DFT results

With r²SCAN+rVV10, we obtain for Pd2GaAlOs4As4Te6 [P-1, no. 2] a density of 9.77 g cm⁻³, a signed distance to the hull of all other phases (positive above) of 75 meV atom⁻¹ and a cohesive energy (E_coh) of 4.57 eV atom⁻¹.